Calculated properties

- Sr3RuN3 (Cmcm): r2SCAN Bader volume averaged over Sr sites 18.2 Å³, Bader volume averaged over Ru sites 22.3 Å³, Bader volume averaged over N sites 17.2 Å³
- YPd4In (F-43m): r2SCAN Bader volume averaged over Y sites 14.9 Å³, Bader volume averaged over Pd sites 18.2 Å³, Bader volume averaged over In sites 20.0 Å³
- ScHfZnGa (P4mm): r2SCAN Bader volume averaged over Sc sites 11.9 Å³, Bader volume averaged over Hf sites 17.1 Å³, Bader volume averaged over Zn sites 20.5 Å³, Bader volume averaged over Ga sites 22.6 Å³
- LaRhN (P42/mmc): r2SCAN Bader volume averaged over La sites 20.3 Å³, Bader volume averaged over Rh sites 22.1 Å³, Bader volume averaged over N sites 11.6 Å³
- K2RhTe3O12 (R-3m): r2SCAN Bader volume averaged over K sites 22.3 Å³, Bader volume averaged over Rh sites 10.8 Å³, Bader volume averaged over Te sites 8.5 Å³, Bader volume averaged over O sites 14.5 Å³
- Y4Ag2AuGa (R-3m): r2SCAN Bader volume averaged over Y sites 16.7 Å³, Bader volume averaged over Ag sites 28.6 Å³, Bader volume averaged over Au sites 33.1 Å³, Bader volume averaged over Ga sites 29.9 Å³
- Nb6HI11 (Pccn): r²SCAN+rVV10 Bader volume averaged over Nb sites 15.7 Å³, Bader volume averaged over H sites 3.3 Å³, Bader volume averaged over I sites 44.6 Å³
- Ba8PtAu4 (R-3m): r2SCAN Bader volume averaged over Ba sites 43.4 Å³, Bader volume averaged over Pt sites 45.6 Å³, Bader volume averaged over Au sites 46.1 Å³